DFT results

Zr$_6$CoAu$_2$ in P$\bar{6}$2m by r²SCAN -> shear modulus G 27 GPa, elastic modulus 75 GPa
Hf$_2$TaNbC$_4$ in R$\bar{3}$m by r²SCAN -> shear modulus G 215 GPa, elastic modulus 515 GPa
Mn8Sn5 in Pnma by r²SCAN -> shear modulus G 44 GPa, elastic modulus 107 GPa
ScSn$_2$ in P6$_2$22 by r²SCAN -> shear modulus G 37 GPa, elastic modulus 96 GPa